Calculated properties

Formula & System & Theory & Remark & Eup − E_down per unit area [J/m2] \\
\hline
short-circuited Rh(111)/Hf0.5Zr0.5O2(111)/Rh(111) capacitor with the film in the ferroelectric Pca2_1 phase & 6 cation planes thick, ordered alloy, fcc Rh strained to fit the film, abrupt single-domain model, polarization counted from cubic fluorite, with 1 O removed for each outermost cation at its top interface & PBEsol with a finer k-mesh on r2SCAN+rVV10 geometries & not checked against measurements & 0.39 \\
MFM capacitor at V = 0 (film: Pca21 Hf0.5Zr0.5O2 (001), both electrodes: IrO2 (100) with O termination) & 8 cation planes thick, ordered alloy, rutile IrO2 strained to fit the film, abrupt single-domain model, polarization counted from cubic fluorite, with 1/2 O added and 1/2 H added for each outermost cation at its top interface & spin-polarized r2SCAN+rVV10 on geometries relaxed without spin & not checked against measurements & -0.86 \\
a shorted capacitor of wurtzite Al0.67Sc0.33N (0001) on Pt(111) and under Au(111) & 8 cation planes thick, ordered alloy with zigzag chains of the rarer cation, fcc Pt and fcc Au strained to fit the film, abrupt single-domain model & spin-polarized r2SCAN+rVV10 on geometries relaxed without spin & not checked against measurements & -0.18 \\
a shorted capacitor of polar (Pca21) HfO2 (001) between Ti-ended TiN(111) electrodes & 8 cation planes thick, rock-salt TiN strained to fit the film, abrupt single-domain model, polarization counted from cubic fluorite, with 1 O removed for each outermost cation at its top interface & spin-polarized r2SCAN+rVV10 on geometries relaxed without spin & not checked against measurements; an energy is sensitive to spin & -0.08 \\